DFT results

Compound  Symmetry  Theory  Result
Ti2IrPt5  Pbam  DFT (r2SCAN)  DOS at E_F with SOC 0.47 per eV per atom; E_coh (SOC) 6.06 eV atom⁻¹
intermetallic Mg2Ag3Zn3  #47  DFT (r2SCAN)  electron occupation of the 4d subshell per silver atom 9.9; centroid of the occupied Ag 4d PDOS (E_F = 0) -5.53 eV; electron occupation of the 3d subshell per zinc atom 10; centroid of the occupied Zn 3d PDOS (E_F = 0) -7.78 eV
LaCeS2F2  P4mm  DFT (r2SCAN)  effective density of states for holes at T = 300 K 2.7e+20 cm^-3; spacing between the uppermost valence band and the next one of like spin 1.42 eV; splitting between the highest spin-up and highest spin-down valence states 1.46 eV
intermetallic Ba6Sr8Ir  #148  DFT (r2SCAN)  local magnetic moment on Ir -0.05 μB